Task: estimate the transition-state theory on rev-vdW-DF2//r2SCAN+rVV10 result for the reaction Ru(tmm)(CO)3 → Ru(tmm)(CO)2* + CO (Ru(tmm)(CO)3 = tricarbonyl(trimethylenemethane)ruthenium) at a full inhibitor layer of bis(dimethylamino)dimethylsilane (bound by SiMe2(NMe2)2 + H* → SiC4H12N* + C2H7N; 2.0 per nm²), less one molecule per cell, on a-TiO$_{2}$ slab with 4.1 surface OH per nm² (10 Pa gas pressure, 1.46 nm² cell) (remark: not checked against measurements; one patch of a glass that a learned potential made; with estimated vibrations).
Answer: log10 of the rate constant of the reaction from the adsorbed state in s⁻¹ (250 °C) -3.1

Task: estimate the HSE06 (partly with r2SCAN force constants) + T-matrix and Boltzmann transport result for Ta on Al's site in α-Al2O3 (R-3c) (charge +2, no free-carrier scattering, averaged over directions) (remark: the same calculation in r2SCAN missed its lab check on dopants that give free carriers; the defect's scattering is probably a little low; may not be converged in the phonon mesh).
Answer: lattice thermal conductivity at 300 K (1e17 defects/cm³) 37.3 W/(m K), lattice thermal conductivity at 300 K (1e18 defects/cm³) 36.9 W/(m K), lattice thermal conductivity at 300 K (1e19 defects/cm³) 34.2 W/(m K), lattice thermal conductivity at 300 K (1e20 defects/cm³) 24.3 W/(m K) and lattice thermal conductivity at 300 K (1e21 defects/cm³) 9.95 W/(m K)

Q: What does HSE06 give for a C vacancy near the interface of SiO2 on 4H-SiC(11-20) (2.2 Å into the 4H-SiC from interface 2, at a site bonded to 4 Si, Fermi level at the VBM of 4H-SiC, against graphite) (remark: one site in one model; the defect moves or rebonds away from this site; a charge may be bound only by the small cell; not checked against measurements)?
A: The formation energy (charge -1) is 5.36 eV.

Task: estimate the ωB97M-V//ωB97X-D3(BJ) result for the gas-phase fragmentation pathway [OsS]⁻ → [S]⁻ + Os (remark: not checked against measurements; includes a large, rough spin-orbit shift).
Answer: dissociation energy at 0 K 3.91 eV

Q: What does transition-state theory on r2SCAN+rVV10 (no better than guessing on published processes) give for the initial uptake of tricarbonyl(trimethylenemethane)ruthenium after the inhibitor thiophene (100 Pa; a layer with a one-molecule gap in each cell wherever it stays) on bare Ru(0001) surface versus a methylated amorphous SiO$_{2}$ surface used to model SiOCH, with 2.8 Si-CH$_{3}$ and 1.4 OH per nm² (10 Pa precursor partial pressure) (remark: this method missed its lab check on sticking probabilities; first steps on ideal surfaces, not a film's selectivity; one patch of a glass that a learned potential made; the limits are for a further step that takes 1 s or no time; the slab may have a lower form; this approach missed its lab check on selectivity; uptake on Ru(0001) is rough; uptake on SiOCH may be too low)?
A: The lower limit of log10 of the uptake rate on Ru(0001) over that on SiOCH (250 °C) is 9.7, the lower limit of log10 of the uptake rate on Ru(0001) over that on SiOCH (350 °C) is 8.5, the upper limit of log10 of the uptake rate on Ru(0001) over that on SiOCH (250 °C) is 11.1 and the upper limit of log10 of the uptake rate on Ru(0001) over that on SiOCH (350 °C) is 11.8.

Q: What does r2SCAN+rVV10 give for the reaction Si-O + HF → Si-F + H-O of one molecule with one Si-O bond in vitreous Si$_{4}$O$_{5}$N$_{2}$ (at one 1.65 Å bond picked for a low product, with the attacked Si bonded to 2 O and 2 N, and the leaving O to 2 Si at an angle of 91° to the bond, before the molecule comes) (remark: a learned potential made the glass)?
A: The Bader charge of the attacked Si is 3.13 e and the Bader charge of the leaving O is -1.62 e.

Task: estimate the r2SCAN result for a Zn atom (bonded to 5 O; 2.48 Å from the defect) at interstitial H (charge +1; as a hydroxyl; nearest metals Zn at 2.5 Å, Ga at 2.6 Å, In at 2.6 Å, Zn at 2.9 Å and In at 3.1 Å) in amorphous InGaZnO4 (cooled at 270 K/ps) (remark: not checked against measurements; a learned potential made the glass; without the cell's charged background, about 0.2 eV higher per unit of positive charge; with the core hole its sign may differ).
Answer: initial-state Zn 1s binding-energy shift (relative to its element's mean in the defect-free film) -0.11 eV and initial-state Zn 1s binding-energy shift (relative to the same atom without the defect) 0.03 eV

Q: What does r2SCAN on r2SCAN+rVV10 geometries give for 2H-WS2 (P63/mmc) with Ta on 12.5% of the W sites (2.3×10²¹ cm⁻³) (bulk layered crystal, periodic array of neutral dopants, at the undoped r2SCAN+rVV10 lattice, no spin-orbit coupling) (remark: the same calculation in HSE06 missed its lab check)?
A: The theoretical change in the band gap on doping (between the host-like band edges) is -0.129 eV.

Q: What does HSE06 ΔSCF on r2SCAN+rVV10 geometries give for a surface N atom (bonded to 2 H and Al, and to Hf of the adsorbate; donating an H bond to N; 0.1 Å above the adsorbate-free surface's top heavy atom) beside the adsorbed product of the step N-H* + Hf(NMe2)4 → N-Hf(NMe2)3* + HNMe2 on AlN(10-10) with one NH$_{2}$ adsorbed at each top-layer Al site and one H at each top-layer N site (adsorption density 1.08 nm⁻²) (remark: its lab check passed, but had no case like this; the product may have lower forms)?
A: The core-level N 1s binding energy (from the vacuum level of the adsorbate-free surface, calibrated to one measured line) is 402.30 eV and the core-level N 1s binding-energy shift (relative to the substrate's own line) is 1.36 eV.

Task: estimate the rev-vdW-DF2//r2SCAN+rVV10 result for the reaction SiMe3(NMe2) → C5H14NSi* + H* (by C-H scission, on the surface's metal atoms; SiMe3(NMe2) = (dimethylamino)trimethylsilane) on pristine (100) surface of TiN (simulation cell cross-section 1.16 nm²) (remark: r2SCAN+rVV10 missed its lab check on barriers).
Answer: activation barrier (from the adsorbed state) 1.55 eV and transition-state energy (relative to the separated reactants) 0.57 eV

Task: estimate the HSE06 on r2SCAN geometries result for an O atom (bonded to 4 In; 2.29 Å from the defect) at interstitial H (charge -1; as H on metal; nearest metals In at 1.9 Å, In at 1.9 Å, In at 2.5 Å, In at 2.8 Å and Zn at 3.3 Å) in amorphous multicomponent oxide with In, Ga and Zn cations in a mole ratio of 5:1:3 (remark: such values missed their lab check; a learned potential made the glass; usually not the lowest form at this charge; the sign means little, as η is near 1).
Answer: quadrupole coupling C_Q of ¹⁷O 3.55 MHz

Q: What does ωB97M-V//ωB97X-D3(BJ) give for the gas-phase dissociative ionization e⁻ + AlMe(NEt2) → Al(NEt2)⁺ + CH3 + 2 e⁻ (remark: not checked against measurements)?
A: The thermochemical threshold energy at 0 K is 9.21 eV.

Task: estimate the PBEsol result for GB diffusion of S in the Σ5 (210)[001] symmetric tilt GB of fcc Ag (remark: the same calculation in r2SCAN missed its lab check).
Answer: activation energy including any defect formation (along [1-20]) 0.64 eV

Q: What does rev-vdW-DF2 give for CO adsorbed on bare Rh(111) (coverage 1.01 per nm², intact)?
A: The shortest bond from adsorbate C to surface Rh is 2.08 Å.

Q: What does PBE0-D3(BJ)//ωB97X-D3(BJ) give for the gas-phase dissociative ionization e⁻ + ZnH(OSiMe3) → Zn(OSiMe3)⁺ (rearranged) + H + 2 e⁻ (remark: not checked against measurements)?
A: The thermochemical threshold energy at 0 K is 9.45 eV.

Q: What does r2SCAN-D4//ωB97X-D3(BJ) give for the gas-phase dissociation MoMeCl2 → MoCl2 + CH3 (remark: not checked against measurements)?
A: The bond dissociation energy at 0 K is 2.38 eV.

Task: estimate the r2SCAN result for antipolar orthorhombic (Pbca) Hf0.5Zr0.5O2 with Al on 12.5% of the cation sites and Ta on 12.5% of the cation sites (stress-free, one quasi-random Hf12Zr12Al4Ta4O64 cell) (remark: not checked against measurements).
Answer: shortest edge of the pseudocubic cell 4.956 Å, middle edge of the pseudocubic cell 5.035 Å and longest edge of the pseudocubic cell 5.190 Å

Task: estimate the vdW-DF2 result for hexafluorobutadiene adsorbed on bare W(110) (coverage 0.88 per nm², reacted: split into 3 × F (on W) and C4F3 (on W), 3 C-F bonds opened) (remark: the same calculation in r2SCAN+rVV10 missed its lab check; other products may be lower).
Answer: reactive adsorption energy from the gas (negative if exothermic) -7.79 eV

Q: What does r2SCAN+rVV10 give for the band of the antisymmetric Ge-H stretch of GeH2 bonded to two Ge (2 modes per cell) at the reacting site before the step H* + H* → H2(g) (with both atoms from the first of two neighbouring top atoms that aren't dimerised (GeH-H and GeH-H); each site atom also has an outer H) on hydrogen-terminated Ge(001) 2×1 surface (supercell cross-section 2.6 nm²)?
A: The harmonic wavenumber (intensity-weighted mean) is 2097 cm-1, the anharmonic wavenumber (Morse estimate) is 2017 cm-1 and the harmonic wavenumber with D in place of H is 1495 cm-1.

Task: estimate the HSE06 on r2SCAN geometries result for an O atom (bonded to 1 In, 1 Ga and 2 Zn; 3.61 Å from the defect) at interstitial H (charge -1; as H on metal; nearest metals Zn at 1.6 Å, Zn at 1.7 Å, Zn at 2.9 Å, Ga at 3.2 Å and In at 3.5 Å) in amorphous multicomponent oxide with In, Ga and Zn cations in a mole ratio of 1:1:4 (remark: such values missed their lab check; a learned potential made the glass; usually not the lowest form at this charge; includes a lasting rearrangement of the glass).
Answer: quadrupole coupling C_Q of ¹⁷O 2.34 MHz

Q: What does r2SCAN-D4//PBE0-D3(BJ) give for the gas-phase reaction VO(NMe2)3 → V(O)H(NMe2)2 + MeN=CH2 (remark: not checked against measurements)?
A: The activation enthalpy at 298 K (one step) is 207.7 kJ/mol.

Task: estimate the ωB97M-V//ωB97X-D3(BJ) result for the gas-phase dissociation HfCl4(NCMe) → HfCl3(NCMe) + Cl (NCMe: acetonitrile) (remark: not checked against measurements).
Answer: bond dissociation energy at 0 K 4.76 eV

Task: estimate the r2SCAN (VASP) result for Al_Si at the (111) intrinsic stacking fault in Si (Fd-3m, no. 227) (defect charge -1, its bulk site taken as zero) (remark: not checked against measurements).
Answer: site energy (0.4 Å from the fault's middle, in hexagonal stacking) -0.053 eV, site energy (2.8 Å from the fault's middle, in hexagonal stacking) -0.036 eV, site energy (3.6 Å from the fault's middle, in cubic stacking) -0.019 eV, site energy (5.9 Å from the fault's middle, in cubic stacking) -0.002 eV and site energy (9.8 Å from the fault's middle, in cubic stacking) -0.002 eV

Q: What does CCSD(T)//ωB97X-D3(BJ) give for the gas-phase dissociation NiHF → NiH + F (remark: not checked against measurements)?
A: The bond dissociation energy at 0 K is 4.38 eV.